{"compound": "InAuAs2 (indium gold arsenide)", "space_group": "P-1", "method": "MS-B86bl", "average volume per atom [Å3/atom]": 22}
{"compound": "Sc3GaO (scandium gallium oxide)", "space_group": "P6_3/mmc", "system": "neutral missing O atom, supercell size: 30 atoms, reference: pure elements", "method": "r2SCAN+rVV10", "formation energy [eV]": 6.7}
{"compound": "InMnF3 (indium manganese fluoride)", "space_group": "C2/m", "system": "(100) slab, film thickness 16.2 Å", "method": "DFT-HSE06", "remark": "not the ground state", "calculated band gap E_g [eV]": 3.3}
{"compound": "Na3GaI4 (sodium gallium iodide)", "space_group": "I4/mmm", "system": "Si on the Ga site, substituted fraction x = 1/4", "method": "DFT-HSE06", "remark": "doubtful", "calculated widest gap in the density of states around E_F [eV]": 1.540, "net spin magnetic moment per cell [Bohr magnetons]": 1, "maximum local spin moment [Bohr magnetons]": 0.536}
{"compound": "Sr-Cu-Ga compound Sr4Cu3Ga", "space_group": "Pmm2", "system": "neutral missing Sr atom (next to 7 Cu and 6 Sr), 32-atom simulation cell", "method": "vdW-DF3-opt1", "average DOS within approximately ±0.4 eV of the Fermi level [states/eV per atom]": 0.668}
{"compound": "4H-niobium diselenide", "method": "HSE06+D3(BJ)", "average DOS within approximately ±0.4 eV of the Fermi level [states/eV per atom]": 0.605}
{"compound": "Hf2Ti2VN5 (hafnium titanium vanadium nitride)", "space_group": "R-3m", "system": "neutral Hf on the vanadium site, supercell size: 40 atoms, reference: pure elements", "method": "DFT-r2SCAN", "remark": "doubtful", "formation energy [eV]": -1.7}
{"compound": "Sc2AgSi2 (scandium silver silicide)", "space_group": "P4/mbm", "system": "neutral Sc on the Ag site, 30-atom simulation cell", "method": "DFT-r2SCAN", "mean radial displacement of the defect's first coordination shell (positive outward) [Å]": -0.005, "largest host-atom relaxation distance [Å]": 0.166}